## Nb2PtAl3 (11-20) surface [P63/mmc]
DFT (r2SCAN) results
surface energy: 2.25 J/m2

## Ti7Sn3O20 [Cmmm]
evGW0 from r2SCAN results
least direct gap by evGW0: 3.79 eV

## Lu17MnAl6O36 [P1]
DFT (r2SCAN) results
remark: the magnetic order is undecided
largest atomic moment: 3.34 μB
magnetisation: 0.06 T
lead of parallel spins over the best other order: 0.0 meV per magnetic atom

## Cu2GeTe2Se [Cc]
DFT (r2SCAN) results
density: 5.90 g/cm³
energy above competing phases: 38 meV/atom
cohesive energy: 3.27 eV/atom
states at Fermi level: 0.11 per eV per atom

## Fe3Al4 [I4/mmm]
DFT (r2SCAN) results
bulk modulus: 140 GPa

## SrCrTeO6 [P312]
hybrid DFT (HSE06) results
calculated least direct gap: 2.92 eV

## PdIn3 (131) surface [Cmcm]
DFT (r2SCAN) results
surface energy: 0.63 J/m2

## La7Cu16FeO32 [C2]
hybrid DFT (HSE06) results
density: 6.47 g/cm³
energy above competing phases: 49 meV/atom

## Zn2SnGeP4 [I-4]
DFT (r2SCAN) results
formation energy: -0.28 eV/atom

## MgIn2S4 (110) surface [P4122]
r2SCAN+rVV10 results
remark: about 0.7 eV less on a face of like energy
semilocal ionisation energy: 6.82 eV
semilocal electron affinity: 5.20 eV

## Ag8Cd16Al8TeS31 [Cm]
r2SCANh results
calculated band gap: 2.25 eV

## ScCuSi [P-62m]
DFT (r2SCAN) results
net magnetic moment: 0.00 μB/atom

## YCo3B2 (11-21) surface [P6/mmm], spin polarization neglected
RPBE results
work function: 3.80 eV

## ScB4 [P4/mbm]
r2SCAN+rVV10 results
volume: 9.3 Å³/atom

## Fe2Co13 (11-3) surface [C2/m]
DFT (r2SCAN) results
surface energy: 2.43 J/m2

## CsSmSiS4 [P212121], Cl interstitial (Cl_i)
r2SCAN+rVV10 results
remark: 4f moments left out
binding energy of one added Cl atom: -0.23 eV
volume that one added Cl atom takes up: 39.9 Å³
change of the cell's net moment with one Cl atom added: 1 μB

## TmCoSi3 [Cmmm]
DFT (r2SCAN) results
density: 6.55 g/cm³
energy above competing phases: 5 meV/atom
states at Fermi level: 0.47 per eV per atom

## TiW2O8 [P-3m1]
r2SCAN+rVV10 results
static dielectric constant: 15.3

## CuMgF5 [C2/c]
DFT (r2SCAN) results
density: 3.75 g/cm³
energy above competing phases: 57 meV/atom
cohesive energy: 3.96 eV/atom

## NaPt2Zn4 [P42/mnm]
DFT (r2SCAN) results
shear modulus: 18 GPa
Young's modulus: 52 GPa

## NaLi2Bi [Fm-3m]
hybrid DFT (HSE06) results
calculated band gap: 0.85 eV

## C4S2F12 [P21/c]
r2SCAN+rVV10 results
net magnetic moment: 0.00 μB/atom

## Zr2Ir3Si4 [Cmce]
DFT (r2SCAN) results
volume: 15.2 Å³/atom

## MgNi2F6 [P42/mnm]
DFT (r2SCAN) results
net magnetic moment: 0.00 μB/atom